Formula & Symmetry & System & Functional & Remark & Result \\
\hline
S$_{3}$Sb$_{2}$ & P$\bar{3}$m1, trigonal & two-dimensional crystal, 2-layer-thick film & rev-vdW-DF2 & - & electron affinity χ 5.30 eV \\
B$_{2}$NP & Cm, monoclinic & - & r2SCAN & doubtful & m$_{e}$* 0.55 m₀ \\
D019 Ni$_{3}$Sn(0001) & - & 4.3 Å thick film & PBE & - & vacuum work function 4.66 eV \\
CdGeNAs & P3m1 & - & PBE & - & theoretical energy gap between occupied and unoccupied states 0.000 eV; theoretical maximum gap around the Fermi energy 0.355 eV \\
rock-salt CZr(001) & - & 9.4 Å thick film & PBE & - & DOS within ~0.2 eV of E$_{F}$ 0.160 states/eV per atom \\
O$_{9}$Pb$_{3}$TiZr$_{2}$ & P3m1, trigonal & - & PBE & - & theoretical band gap 2.85 eV \\
SiC3 & P-4m2 & - & PBE & doubtful: the cell and its end members may not have kept one structure & mixing enthalpy (reference states: C and Si, both in space group Fd$\bar{3}$m) 422.7 meV per atom \\
Mo$_{3}$S$_{8}$W & Pmm2, orthorhombic & - & r2SCAN & - & directional harmonic mean hole mass ⟨1/m$_{h}$*⟩⁻¹ 0.731 m₀ \\
S$_{2}$Ti & - & two-dimensional crystal & PBEsol & - & electron affinity χ 6.12 eV \\
Li2NbBiO6 & R3 & neutral Bi-on-Nb antisite, 40-atom cell, from the pure elements & PET-OMat-S (machine-learned potential) & - & defect formation energy 5.98 eV \\
O$_{6}$PbSnTiZr & R3m, rhombohedral & - & PBEsol & - & θ$_{D}$ from elastic constants 346.1 K \\
HfZrCN & R3m & neutral C-on-N antisite, 28-atom cell, from the pure elements & PET-OMat-S (machine-learned potential) & - & defect formation energy 1.70 eV \\